First-principles data

crystal & symmetry & case & method & substitution energy E$_{sub}$ [eV] \\
\hline
Y4RuIr & C2/c & Ta substituting for Y (12-fold site), 1 in 16 & PBEsol & 1.18 \\